First-principles data

- rhombohedral Y2CF2 in R-3m, No. 166: r2SCAN+rVV10 magnetization M 0.00 μB/atom
- cubic sodium sulfide: r2SCAN, quasi-harmonic to first order average linear CTE at 300 K (r2SCAN) 25.4 ppm/K, mode-averaged Grüneisen parameter at 300 K calculated with the r²SCAN functional 1.34
- Zr3B2N2 in R-3m: r2SCAN magnetization M 0.00 μB/atom
- Y2C2S in C2/m: r2SCAN cell volume per atom 16.9 Å³ per atom
- orthorhombic LiMoIr6 in Pmm2, No. 25: r2SCAN E_form -0.20 eV per atom
- monoclinic InTeI in P2_1/c, No. 14: r2SCAN, averaged at 300 K ⟨mh*⟩ 1.28 mₑ
- tetragonal Ca2AlGe2 in P4/mbm, No. 127: PBEsol cell volume per atom 21.8 Å³ per atom
- tetragonal TiFeAl2 in P4/mmm, No. 123: r2SCAN density 4.63 g cm⁻³, cohesive energy (E_coh) 4.43 eV per atom, electronic DOS g(EF) 1.051 per eV per atom